Computed values

formula; symmetry; case; functional; volume [Å³ per atom]
CsPdF5; P-1; spin polarisation off; r2SCAN+rVV10; 17
Li2FeO3; Fdd2; -; hybrid DFT (HSE06); 8